{"compound": "Si2CGe", "space_group": "I-42d", "system": "-0.75% biaxial strain in the (001) plane", "method": "GFN1-xTB (tight binding)", "strain energy E_s [meV per atom]": 1.013, "mean in-plane stress σ_∥ (positive = tensile) [GPa]": -1.366}
{"compound": "InGa2Al3As6", "space_group": "P3m1", "method": "GFN1-xTB (tight binding)", "cell volume per atom [Å³/atom]": 22.9}
{"compound": "GaW2P", "space_group": "P4mm", "method": "PBEsol", "θ_D from elastic constants [K]": 440.3}
{"compound": "YScO2H2", "space_group": "P-4m2", "method": "r2SCAN", "ΔH_f [eV per atom]": -2.43}